Calculated properties

r2SCAN meta-GGA gives a N interstitial defect (N_i) in Rh2Si [#62] (remark: not checked against measurements) a formation energy relative to that of N's most stable site (extreme Si-rich limit, where a native defect costs no energy) of 0.75 eV and a formation energy relative to that of N's most stable site (chemical potentials midway between their two extremes) of 0.05 eV.
RPBE predicts that the N–vacancy complex (N_i–v_Ti) in titanium monosilicide [#62] (remark: not checked against measurements) has a formation energy relative to that of N's most stable site (extreme Ti-rich limit, where a native defect costs no energy) of 5.02 eV, a formation energy relative to that of N's most stable site (extreme Si-rich limit, where a native defect costs no energy) of 0.00 eV and a formation energy relative to that of N's most stable site (chemical potentials midway between their two extremes) of 1.82 eV.
r2SCAN meta-GGA predicts that the N–vacancy complex (N_i–v_Rh) in metallic rhodium [#225] (remark: not checked against measurements) has a formation energy relative to that of N's most stable site of 0.94 eV.
DFT (PBEsol) predicts that a N interstitial defect (N_i) in Pt2Al3 [#164] (one host Pt atom pushed out of its lattice position) (remark: not checked against measurements; a lower pair with a displaced host atom isn't counted) has a formation energy relative to that of N's most stable site (extreme Pt-rich limit, where a native defect costs no energy) of 0.00 eV, a formation energy relative to that of N's most stable site (extreme Al-rich limit, where a native defect costs no energy) of 1.70 eV and a formation energy relative to that of N's most stable site (chemical potentials midway between their two extremes) of 0.58 eV.
DFT (PBEsol) predicts that the N–vacancy complex (N_i–v_Al) in zirconium trialuminide [#139] (vacant Al 4c site, D0₂₃ structure) (remark: not checked against measurements) has a formation energy relative to that of N's most stable site (extreme Al-rich limit, where a native defect costs no energy) of 1.78 eV, a formation energy relative to that of N's most stable site (extreme Zr-rich limit, where a native defect costs no energy) of 0.34 eV and a formation energy relative to that of N's most stable site (chemical potentials midway between their two extremes) of 0.77 eV.
DFT (PBEsol) predicts that interstitial N next to a vacancy of Al in Al2Ti [Cmmm] (vacancy on the 2d Al site, in a hole beside the vacant site, with the a axis shorter than b) (remark: not checked against measurements) has a formation energy relative to that of N's most stable site (extreme Al-rich limit, where a native defect costs no energy) of 1.97 eV, a formation energy relative to that of N's most stable site (extreme Ti-rich limit, where a native defect costs no energy) of 1.24 eV and a formation energy relative to that of N's most stable site (chemical potentials midway between their two extremes) of 1.60 eV.